Calculated properties

## delta-Al<sub>3</sub>Ni<sub>2</sub>
GGA-PBEsol results
density of states within about 0.2 eV of the Fermi level: 0.263 states/eV per atom
Drude plasma energy (mean over directions): 5.388 eV
Drude plasma energy (in the basal plane): 5.768 eV
Drude plasma energy (along c): 4.532 eV
resistivity times mean free path, ρλ (mean over directions): 13.40 10⁻¹⁶ Ω m²
resistivity times mean free path, ρλ (in the basal plane): 11.73 10⁻¹⁶ Ω m²

## AgAl [I41/amd]
RPBE results
density of states within about 0.2 eV of the Fermi level: 0.362 states/eV per atom
mean Fermi velocity: 10.49 10⁵ m/s

## NiCu [I4<sub>1</sub>/amd, no. 141]
r2SCAN meta-GGA results
remark: doubtful
density of states within about 0.2 eV of the Fermi level: 1.048 states/eV per atom

## PtCuAl [Imm2, no. 44], on the lattice of NiCuAl
r2SCAN meta-GGA results
density of states within about 0.2 eV of the Fermi level: 0.234 states/eV per atom
mean Fermi velocity: 10.03 10⁵ m/s

## B2 CoGa [Pm-3m]
DFT-LDA results
density of states within about 0.2 eV of the Fermi level: 0.567 states/eV per atom
mean Fermi velocity: 2.718 10⁵ m/s

## rock-salt ZrC [Fm-3m], +3% biaxial strain in the (001) plane, other dimensions held
DFT-LDA results
density of states within about 0.2 eV of the Fermi level: 0.154 states/eV per atom
mean Fermi velocity: 5.408 10⁵ m/s
energy relative to the unstrained cell: 38.44 meV/atom
mean in-plane stress, positive in tension: 15.97 GPa

## WMoIrAg [Pmm2, no. 25]
rVV10 results
density of states within about 0.2 eV of the Fermi level: 0.733 states/eV per atom
mean Fermi velocity: 3.742 10⁵ m/s

## Li<sub>2</sub>RhGa [F-43m, no. 216]
optB88-vdW results
density of states within about 0.2 eV of the Fermi level: 0.339 states/eV per atom
mean Fermi velocity: 7.564 10⁵ m/s

## TiMo3Al2C2 [P3m1]
r2SCAN meta-GGA results
density of states within about 0.2 eV of the Fermi level: 0.356 states/eV per atom
shear modulus (Hill average): 127.4 GPa
Young's modulus (Hill average): 312.4 GPa
elastic constant C11: 342.7 GPa
elastic constant C12: 86.73 GPa
elastic constant C13: 130.8 GPa

## NaCl-type scandium monoselenide, +0.75% uniaxial strain along [110]
GGA-PBEsol results
density of states within about 0.2 eV of the Fermi level: 0.591 states/eV per atom
mean Fermi velocity: 6.652 10⁵ m/s
Drude plasma energy (mean over directions): 6.077 eV
resistivity times mean free path, ρλ (mean over directions): 9.423 10⁻¹⁶ Ω m²
energy relative to the unstrained cell: 0.297 meV/atom
uniaxial stress, positive in tension: 0.626 GPa

## TiTaC2 [P4/mmm]
r2SCAN meta-GGA results
density of states within about 0.2 eV of the Fermi level: 0.281 states/eV per atom
mean Fermi velocity: 7.198 10⁵ m/s

## HfZrCN [P3m1, no. 156]
DFT-LDA results
density of states within about 0.2 eV of the Fermi level: 0.313 states/eV per atom
mean Fermi velocity: 5.149 10⁵ m/s